First-principles data

Task: estimate the r²SCAN result for nitrogen on oxygen's site with extra hydrogen near the interface of amorphous SiO<sub>2</sub> on amorphous InGaZnO<sub>4</sub>, model 2 (1.5 Å from interface 1 on the amorphous InGaZnO<sub>4</sub> side) (remark: one site in one model; a metastable level in HSE06; the glass itself may hold the carrier; the passivant doesn't stay bonded at the defect; a nearby site is lower; a lower state of another sort isn't counted; includes a wider rearrangement of the stack; an unsure charge correction; its depth differs with its charge; the same calculation in HSE06 missed its lab check).
Answer: +4/+3 trap level above the valence band edge of amorphous InGaZnO<sub>4</sub> 0.64 eV

Task: estimate the HISS result for defect complex of an oxygen vacancy and an added sulfur atom near the a-Al<sub>2</sub>O<sub>3</sub>/a-InGaZnO<sub>4</sub> heterointerface (0.2 Å from interface 1 on the amorphous InGaZnO<sub>4</sub> side) (remark: one site in one model; one charge is only metastable; the glass itself may hold the carrier; includes a wider rearrangement of the stack; the same calculation in HSE06 missed its lab check).
Answer: +4/+3 trap level above the valence band edge of amorphous InGaZnO<sub>4</sub> 3.65 eV